First-principles data

Calculations on TiTlHF6 [P1] with DFT (r2SCAN) yield a mean Bader basin volume (Tl) of 29.1 Å³, a mean Bader basin volume (Ti) of 6.7 Å³, a mean Bader basin volume (H) of 0.8 Å³ and a mean Bader basin volume (F) of 15.9 Å³.